{"compound": "0°-aligned BN bilayer undergoing interlayer slip from Ab-Bc to Ab-Ca stacking", "system": "vertical pressure P_z = 1 GPa, site labels in bottom-up order, uppercase anions", "method": "r2SCAN+rVV10", "remark": "not checked against measurements", "2D elastic stiffness constant C11 of the monolayer [N/m]": 304.7, "2D elastic stiffness constant C12 of the monolayer [N/m]": 64.7}